DFT results

1. Ni2Al3 in P-3m1, Ge in solid solution, chemical-potential range limited by precipitation of the pure elements or by vacancies forming spontaneously, without other compounds as competing phases: PBEsol on r2SCAN geometries (remark: the same calculation in r2SCAN missed its lab check; this route is in doubt) equilibrium activation energy Q for diffusion via Ni vacancies in the Ni-rich limit, measured from its lowest-energy site 7.27 eV, activation energy for Al-vacancy-mediated diffusion at equilibrium under Ni-rich conditions, referenced to the most stable site 2.64 eV, activation energy for Ni-vacancy-mediated diffusion at equilibrium under Al-rich conditions, referenced to the most stable site 3.13 eV, equilibrium activation energy Q for diffusion via Al vacancies in the Al-rich limit, measured from its lowest-energy site 3.67 eV